Compound & Symmetry & System & Method & Average volume per atom [Å³/atom] \\
\hline
ZnCdMgO$_3$ & P3m1, trigonal & - & GGA-PBE & 13.7 \\
molybdenum tetraboride (MoB$_4$) & Immm, orthorhombic & - & r²SCAN & 8.5 \\
Co$_6$MgSi$_4$Ge$_2$ & P3m1, trigonal & +2% biaxial strain parallel to (0001) & GGA-PBEsol & 12.3 \\
ScInSe$_2$ & I4/mcm, tetragonal & - & DFT-LDA & 25.0 \\